Formula, Symmetry, Method, Refractive index, Optical anisotropy Δn
Zn4TeS3, I-42m, "r2SCAN, of the electrons alone", 2.470, 0.011
NaAsS₂, "Fdd2, #43", "PBEsol, of the electrons alone, at long wavelengths", 2.984, 0.463